First-principles data

Formula & Space group & System & Functional & Result \\
\hline
Pb2TeO5 & C2/c & - & HSE06@PBE & theoretical E_gap 3.2 eV \\
YFe3GaBi & P-6m2 & -1.5% uniaxial strain along [1-100] & DFT-PBEsol & magnetic moment 0.0 μB/atom \\